First-principles data

## Hf3CoGe3 in C2/m, (20-1) surface, no spin
DFT-r2SCAN results
surface energy: 1.7 J/m²

## OsS2 in Pnnm, orthorhombic, (210)-oriented surface
DFT-r2SCAN results
remark: may be polar
surface energy: 1.6 J/m²

## Ti2Mo3Si3 in I4/m, tetragonal, (411)-oriented surface
DFT-r2SCAN results
surface energy: 2.5 J/m²

## La5CuBi3 in P63/mcm, hexagonal, (10-10)-oriented surface
DFT-PBEsol results
surface energy: 0.8 J/m²

## Ca3Rh4Sn4 in I-43m, cubic, (611)-oriented surface
DFT-r2SCAN results
surface energy: 1.2 J/m²

## C6O3N6 in P21, monoclinic, (100)-oriented surface
r²SCAN+rVV10 results
surface energy: 0.2 J/m²

## SrAg2Ga in Pnma, orthorhombic, (101)-oriented surface
DFT-r2SCAN results
surface energy: 0.7 J/m²

## NdMg5Ni in Cmcm, orthorhombic, (021)-oriented surface, treated as non-magnetic
DFT-PBEsol results
surface energy: 1.0 J/m²

## Hf5NiSb3 in P63/mcm, hexagonal, (10-10)-oriented surface, treated as non-magnetic
r²SCAN+rVV10 results
surface energy: 1.4 J/m²

## Na6ScNb3Si6O24 in P1, triclinic, (10-1)-oriented surface
DFT-r2SCAN results
surface energy: 1.0 J/m²

## GaAlO3 in Pna21, orthorhombic, (011)-oriented surface
r²SCAN+rVV10 results
remark: may be polar
surface energy: 1.6 J/m²

## Sr5Rh14B10 in Fmmm, (111) surface
DFT-r2SCAN results
surface energy: 1.7 J/m²

## ordered ZnSiSb1.9375P0.0625 in C2, monoclinic, (110)-oriented surface
DFT-r2SCAN results
remark: may be polar
surface energy: 0.7 J/m²

## CaYPt4Si4 in P4mm, (101) surface
DFT-r2SCAN results
surface energy: 1.3 J/m²

## Na3Ir4Ge4 in I-43m, (110) surface
DFT-PBEsol results
surface energy: 1.2 J/m²

## Tl24SrHg7Br40 in I-4m2, tetragonal, (112)-oriented surface
DFT-r2SCAN results
remark: perhaps lowered by a distortion
surface energy: 0.1 J/m²

## BaNi2Al9 in P6/mmm, hexagonal, (20-21)-oriented surface, treated as non-magnetic
DFT-r2SCAN results
surface energy: 1.0 J/m²

## ZrVFe in Amm2, (001) surface
DFT-r2SCAN results
surface energy: 2.2 J/m²

## Li2SrGeSe4 in I-42m, (110) surface
r²SCAN+rVV10 results
surface energy: 0.6 J/m²

## BiSc3Te2 in Cmcm, orthorhombic, (011)-oriented surface
DFT-PBEsol results
surface energy: 0.8 J/m²

## full-Heusler Li2TlBi, (110)-oriented surface
r²SCAN+rVV10 results
surface energy: 0.5 J/m²

## YO(OH) in P21/m, monoclinic, (001)-oriented surface
DFT-r2SCAN results
surface energy: 0.4 J/m²

## Mg2MoO4 in Pbca, orthorhombic, (010)-oriented surface
r²SCAN+U results
surface energy: 1.3 J/m²

## CuSi2Sb3 in Cc, monoclinic, (13-1)-oriented surface
DFT-r2SCAN results
surface energy: 0.7 J/m²